First-principles data

cubic Re2TaTi (space group Fm-3m, #225), (110) facet, 6.7 Å slab / PBE / mean distance to the nearest neighbour 2.690 Å / distance between the film's outermost nuclei 4.489 Å / shortest distance between two atoms 2.665 Å
trigonal In6PSb5 (space group P-3m1, #164), (10-10) facet, 3.7 Å slab / PBE / mean distance to the nearest neighbour 2.946 Å / distance between the film's outermost nuclei 4.841 Å / shortest distance between two atoms 2.699 Å
La2FeO2S2 (space group C2/m), (010) surface, 5.8 Å film / PBEsol / mean distance to the nearest neighbour 2.157 Å / distance between the film's outermost nuclei 4.070 Å / shortest distance between two atoms 1.902 Å
zinc-blende cadmium sulfide (space group F-43m, #216), (110) facet, 14.6 Å slab / PBE / mean distance to the nearest neighbour 2.525 Å / distance between the film's outermost nuclei 12.85 Å / shortest distance between two atoms 2.477 Å
hexagonal Na6SiTe (space group P-6m2, #187), (11-20) facet, 10.6 Å slab / PBE / mean distance to the nearest neighbour 3.018 Å / distance between the film's outermost nuclei 10.48 Å / shortest distance between two atoms 2.909 Å
costibite (cobalt antimony sulfide), (100) facet, 5.4 Å slab / PBEsol / mean distance to the nearest neighbour 2.198 Å / distance between the film's outermost nuclei 3.505 Å / shortest distance between two atoms 2.061 Å
Au4Ag (space group Immm), (001) surface, 14.7 Å film / PBE / mean distance to the nearest neighbour 2.875 Å / distance between the film's outermost nuclei 12.99 Å / shortest distance between two atoms 2.849 Å
monoclinic ordered W0.5Mo0.5Te2 (space group Cm, #8), two-dimensional (2D) nanosheet, 4L / r2SCAN+rVV10 / mean distance to the nearest neighbour 2.721 Å / height between the outermost atoms 24.99 Å / mean spacing of the layers 7.133 Å
Br3CdCl3Ti, two-dimensional (2D) nanosheet / PBEsol / mean distance to the nearest neighbour 2.437 Å / height between the outermost atoms 3.019 Å / lattice constant a 6.454 Å / lattice constant b 6.653 Å / mean distance from Cl to its 2 nearest neighbours 2.506 Å / mean distance from Br to its 2 nearest neighbours 2.614 Å
B19 MoIr (space group Pmma), (110) surface, 10.6 Å film / PBE / mean distance to the nearest neighbour 2.637 Å / distance between the film's outermost nuclei 9.156 Å / shortest distance between two atoms 2.560 Å
trigonal CrPdSb2 (space group P-3m1, #164), (10-10) facet, 7.1 Å slab / PBEsol / mean distance to the nearest neighbour 2.673 Å / distance between the film's outermost nuclei 5.688 Å / shortest distance between two atoms 2.647 Å
tetragonal AgHf2 (space group I4/mmm, #139), (001) facet, 11.8 Å slab / PBEsol / mean distance to the nearest neighbour 2.949 Å / distance between the film's outermost nuclei 9.652 Å / shortest distance between two atoms 2.945 Å
rhombohedral BInP2 (space group R3m, #160), (11-20) facet, 5.4 Å slab / r2SCAN / mean distance to the nearest neighbour 2.075 Å / distance between the film's outermost nuclei 4.343 Å / shortest distance between two atoms 1.903 Å
Na2BrF (space group P4/mmm), (110) surface, 8.4 Å film / PBE / mean distance to the nearest neighbour 2.528 Å / distance between the film's outermost nuclei 6.261 Å / shortest distance between two atoms 2.244 Å
orthorhombic P2TaV (space group Imm2, #44), (100) facet, 4.9 Å slab / PBE / mean distance to the nearest neighbour 2.381 Å / distance between the film's outermost nuclei 3.257 Å / shortest distance between two atoms 2.243 Å
orthorhombic Cl4N4SnTiZr2 (space group Fmm2, #42), two-dimensional (2D) nanosheet, 3L / PBE+D3(BJ) / mean distance to the nearest neighbour 2.201 Å / height between the outermost atoms 21.65 Å / mean spacing of the layers 8.037 Å
trigonal CNbW (space group P3m1, #156), (11-20) facet, 6.2 Å slab / PBEsol / mean distance to the nearest neighbour 2.080 Å / distance between the film's outermost nuclei 4.638 Å / shortest distance between two atoms 2.020 Å
monoclinic ordered In0.5Ga0.5Se (space group Cm, #8), two-dimensional (2D) nanosheet, 2L / r2SCAN+D3(BJ) / mean distance to the nearest neighbour 2.512 Å / height between the outermost atoms 8.318 Å / mean spacing of the layers 5.109 Å
ThAg2 (space group P6/mmm), (11-20) surface, 9.6 Å film / r2SCAN / mean distance to the nearest neighbour 2.940 Å / distance between the film's outermost nuclei 7.387 Å / shortest distance between two atoms 2.770 Å
wurtzite cadmium telluride, (11-20) facet, 6.9 Å slab / PBEsol / mean distance to the nearest neighbour 2.768 Å / distance between the film's outermost nuclei 4.955 Å / shortest distance between two atoms 2.748 Å
Co3Fe (space group Pm-3m), (111) surface, 4.0 Å film / PBEsol / mean distance to the nearest neighbour 2.386 Å / distance between the film's outermost nuclei 1.950 Å / shortest distance between two atoms 2.380 Å
TiGeO4 (space group I41/a), (001) surface, 7.7 Å film / PBEsol / mean distance to the nearest neighbour 1.815 Å / distance between the film's outermost nuclei 6.868 Å / shortest distance between two atoms 1.779 Å
rock-salt scandium nitride, (110) facet, 11.1 Å slab / PBEsol / mean distance to the nearest neighbour 2.153 Å / distance between the film's outermost nuclei 9.275 Å / shortest distance between two atoms 2.099 Å
chalcopyrite magnesium silicon nitride (space group I-42d, #122), (110) facet, 9.8 Å slab / PBE / mean distance to the nearest neighbour 1.806 Å / distance between the film's outermost nuclei 8.567 Å / shortest distance between two atoms 1.645 Å
monoclinic lithium niobate (LiNbO3) (space group C2/c, #15), (001) facet, 19.6 Å slab / r2SCAN / mean distance to the nearest neighbour 1.895 Å / distance between the film's outermost nuclei 20.94 Å / shortest distance between two atoms 1.745 Å
tetragonal silver indium sulfide, (110) facet, 4.2 Å slab / PBE / mean distance to the nearest neighbour 2.436 Å / distance between the film's outermost nuclei 3.012 Å / shortest distance between two atoms 2.430 Å
VCoAg (space group Imm2), (100) surface, 6.0 Å film / PBE (remark: doubtful) / mean distance to the nearest neighbour 2.343 Å / distance between the film's outermost nuclei 5.095 Å / shortest distance between two atoms 2.221 Å
orthorhombic As2FeLi2MnO8 (space group Pmc21, #26) / PBE (remark: not the ground state; doubtful) / mean distance to the nearest neighbour 1.834 Å
NaCl-type tin telluride, (001) facet, 19.2 Å slab / PBE / mean distance to the nearest neighbour 3.023 Å / distance between the film's outermost nuclei 16.10 Å / shortest distance between two atoms 2.981 Å
orthorhombic PtSnTe4 (space group Imma, #74), (110) facet, 8.5 Å slab / PBEsol / mean distance to the nearest neighbour 2.693 Å / distance between the film's outermost nuclei 6.119 Å / shortest distance between two atoms 2.609 Å
tetragonal LuOs2Si2 (space group I4/mmm, #139), (100) facet, 4.1 Å slab / PBEsol / mean distance to the nearest neighbour 2.507 Å / distance between the film's outermost nuclei 2.915 Å / shortest distance between two atoms 2.428 Å
trigonal ordered ZnSe0.5S0.5 (space group P3m1, #156), (11-20) facet, 5.8 Å slab / r2SCAN / mean distance to the nearest neighbour 2.320 Å / distance between the film's outermost nuclei 4.319 Å / shortest distance between two atoms 2.242 Å